Computed values

Crystal & Space group & Functional & Surface energy of the most stable facet and termination in the N-rich limit [J/m^2] & Electron work function for the energetically most favorable surface orientation and termination in the nitrogen-rich limit [eV] \\
\hline
V3GeN & Cmcm & r2SCAN & 1.40 & 4.21 \\